DFT results

| formula | space group | theory | DOS at EF [per eV per atom] |
|---|---|---|---|
| Ag6Zn7 | R-3m | r²SCAN | 0.22 |
| Sr3PdAg3 | C2/m | r²SCAN | 0.42 |
| La2Pd4AlSn | P-3m1 | r²SCAN | 0.59 |
| Ce2CoNi2 | C2/m | r²SCAN | 0.82 |
| La4Rh8P9 | Cmcm | r²SCAN | 0.40 |
| Mn4Zn5 | I4/mmm | r²SCAN | 0.40 |
| Pd8Ge2P | C2/m | r²SCAN | 0.31 |
| Sc3MgAu4 | R-3m | r²SCAN | 0.48 |